Computed values

Ba2CaIr3O12 (#12) / r2SCAN / log moment slope with log volume: 0.50 / hydrostatic bulk modulus: 85.3 GPa
NiPt12Cu3 (#123) / r2SCAN / log moment slope with log volume: 1.06 / hydrostatic bulk modulus: 247 GPa
YNi5P2 (Immm) / r2SCAN / log moment slope with log volume: 4.66 / hydrostatic bulk modulus: 175 GPa
CrAl8 (I4/mmm) / r2SCAN / log moment slope with log volume: 1.15 / hydrostatic bulk modulus: 92.3 GPa
Cu2TaF8 (#164) / r2SCAN / log moment slope with log volume: -0.19 / hydrostatic bulk modulus: 63.3 GPa
Eu2Cu(SO4)2(OH)4 (#14) / r2SCAN / log moment slope with log volume: 0.00 / hydrostatic bulk modulus: 65.6 GPa
La2FePt3Ge4 (P-4m2) / r2SCAN / log moment slope with log volume: 0.66 / hydrostatic bulk modulus: 127 GPa
Ca3LaMn4O12 (Pm) / r2SCAN+U / log moment slope with log volume: 0.55 / hydrostatic bulk modulus: 183 GPa
Ti3Mn2Au (#123) / r2SCAN / log moment slope with log volume: 2.34 / hydrostatic bulk modulus: 91.3 GPa
ScZr5Zn4 (#123) / r2SCAN / log moment slope with log volume: 1.20 / hydrostatic bulk modulus: 101 GPa
Pd5Pt (#12) / r2SCAN / log moment slope with log volume: 1.63 / hydrostatic bulk modulus: 195 GPa
Fe4Ir2GaSi (P-4m2) / r2SCAN / log moment slope with log volume: 0.96 / hydrostatic bulk modulus: 205 GPa
FeSi (C2/m) / r2SCAN / log moment slope with log volume: 2.10 / hydrostatic bulk modulus: 177 GPa; vs measured: FeSi (bcc-type cubic): bulk modulus 225 GPa (300 K)
Mn5Ir (Amm2) / r2SCAN / log moment slope with log volume: 0.71 / hydrostatic bulk modulus: 110 GPa
VMnFe4Si2 (#166) / r2SCAN / log moment slope with log volume: 2.52 / hydrostatic bulk modulus: 243 GPa
Tm8CoIn3 (#186) / r2SCAN (remark: 4f moments left out) / log moment slope with log volume: 9.96 / hydrostatic bulk modulus: 59.2 GPa
ScMnCo (Imma) / r2SCAN / log moment slope with log volume: 0.85 / hydrostatic bulk modulus: 103 GPa
CrIrTe4 (#12) / r2SCAN+rVV10 / log moment slope with log volume: 0.22 / hydrostatic bulk modulus: 44.3 GPa
Fe2C2N3H3F5 (#15) / r2SCAN / log moment slope with log volume: 0.04 / hydrostatic bulk modulus: 59.8 GPa
Sc9Te2 (#36) / r2SCAN / log moment slope with log volume: 1.43 / hydrostatic bulk modulus: 64.4 GPa
CoRuRh2 (P4/mmm) / r2SCAN / log moment slope with log volume: 0.42 / hydrostatic bulk modulus: 254 GPa
ScZrAl2 (#123) / r2SCAN / log moment slope with log volume: 1.78 / hydrostatic bulk modulus: 93.7 GPa
MnFeCoAl (#216) / r2SCAN / log moment slope with log volume: 1.59 / hydrostatic bulk modulus: 128 GPa
full-Heusler Fe2TaGa / r2SCAN / log moment slope with log volume: 2.36 / hydrostatic bulk modulus: 160 GPa
La2Bi (#139) / r2SCAN+rVV10 / log moment slope with log volume: 3.33 / hydrostatic bulk modulus: 49.3 GPa
Cr5Rh6Pt (Immm) / r2SCAN / log moment slope with log volume: 1.19 / hydrostatic bulk modulus: 200 GPa
Sr12Zn5In (#71) / r2SCAN / log moment slope with log volume: 0.03 / hydrostatic bulk modulus: 19.5 GPa
CoRhPt (I4mm) / r2SCAN / log moment slope with log volume: 0.49 / hydrostatic bulk modulus: 236 GPa
Sc2MnCo3 (P63/mmc) / r2SCAN / log moment slope with log volume: 1.08 / hydrostatic bulk modulus: 119 GPa
CrTiAsO6 (#163) / r2SCAN+U / log moment slope with log volume: 0.25 / hydrostatic bulk modulus: 205 GPa
YFe (#166) / r2SCAN+rVV10 / log moment slope with log volume: 2.02 / hydrostatic bulk modulus: 33.8 GPa
Mo4CrSi3 (#140) / r2SCAN / log moment slope with log volume: 2.59 / hydrostatic bulk modulus: 231 GPa